Calculated properties

Sc/Nb-substituted SrZrO3 in the perovskite structure (1 Zr-site Sc and 1 Zr-site Nb per 8 f.u.), lowest-energy ordering found, zero-stress cell, space group P-1, pseudocubic lattice parameters a ≤ b ≤ c, single domain at 0 K under fixed strain / r2SCAN+rVV10 with PBEsol's Born charges and ε∞ (remark: this method missed its lab check) / smallest principal value of the zero-frequency dielectric tensor 36.1 / intermediate principal value of the static permittivity tensor 38.7 / largest principal static dielectric constant 45.1
perovskite-type BaTiO3 with 2 In on the Ti sublattice and 1 vacancy on the O sublattice per 8 formula units, lowest-energy configuration found, zero stress, space group P1, pseudocubic axes a ≤ b ≤ c, single-domain response at 0 K and constant strain / LDA (remark: the same calculation in r2SCAN+rVV10 missed its lab check; the cell is polar, so this may be a frozen ferroelectric's response) / smallest principal value of the zero-frequency dielectric tensor 32.1 / intermediate principal value of the static permittivity tensor 41.0 / largest principal static dielectric constant 41.7